Computed values

PBEsol gives Ag2CdSnSe4 [I-42m] (+4.5% biaxial strain in the (110) plane) a ΔE vs. the undeformed cell of 25.18 meV per atom and an average in-plane normal stress (+ tensile, − compressive) of 3.316 GPa.

Stillinger-Weber (force field) gives cubic CdS [F-43m, #216] (+3% [110]/[001] shear strain) a ΔE vs. the undeformed cell of 3.248 meV per atom and a shear stress of 1.395 GPa.

r2SCAN+rVV10 gives trigonal RbScGeCl6 [P312, #149] (-2.25% biaxial strain in (10-10), no Poisson relaxation) a ΔE vs. the undeformed cell of 3.890 meV per atom and an average in-plane normal stress (+ tensile, − compressive) of -0.961 GPa.

r2SCAN gives cubic ordered Ga0.75Al0.25N [P-43m, #215] (under biaxial strain of +1.6% in the (001) plane) a ΔE vs. the undeformed cell of 4.650 meV per atom and an average in-plane normal stress (+ tensile, − compressive) of 4.136 GPa.

PBEsol predicts that SrHfO3 [Cmcm] (-1.5% biaxial strain in the (001) plane) has a ΔE vs. the undeformed cell of 5.666 meV per atom and an average in-plane normal stress (+ tensile, − compressive) of -4.645 GPa.

MACE-MPA-0 (machine-learned potential) predicts that tetragonal SrNi2Si2 [I4/mmm, #139] (under biaxial strain of -2.4% in the (001) plane) has a ΔE vs. the undeformed cell of 8.289 meV per atom and an average in-plane normal stress (+ tensile, − compressive) of -3.255 GPa.

PET-OMat-S (machine-learned potential) predicts that L12 Ni3Ge [Pm-3m] (+0.8% uniaxial strain along [111]) has a ΔE vs. the undeformed cell of 0.624 meV per atom and a tension-positive uniaxial stress of 2.163 GPa.

r2SCAN predicts that NaLa2TaO6 [P21/c] (+2% uniaxial strain along [100]) has a ΔE vs. the undeformed cell of 2.637 meV per atom and a tension-positive uniaxial stress of 3.074 GPa.

PET-MAD-S 1.6+D3(BJ) (machine-learned potential) gives rhombohedral FrBe2BO3F2 [R32, #155] (under biaxial strain of +1% in the (0001) plane) a ΔE vs. the undeformed cell of 1.792 meV per atom and an average in-plane normal stress (+ tensile, − compressive) of 2.061 GPa.

r2SCAN predicts that hexagonal Cu3Sn [P63/mmc, #194] (+0.75% [1-100]/[11-20] shear strain) has a ΔE vs. the undeformed cell of 0.038 meV per atom and a shear stress of 0.132 GPa.

LDA gives tetragonal ordered HgSn0.5Si0.5As2 [I-4, #82] (under biaxial strain of -1% in the (001) plane) a ΔE vs. the undeformed cell of 1.271 meV per atom and an average in-plane normal stress (+ tensile, − compressive) of -0.773 GPa.

PBEsol gives tetragonal HfSn3O8 [P-4m2, #115] (-1% [001] uniaxial strain) a ΔE vs. the undeformed cell of 0.571 meV per atom and a tension-positive uniaxial stress of -1.319 GPa.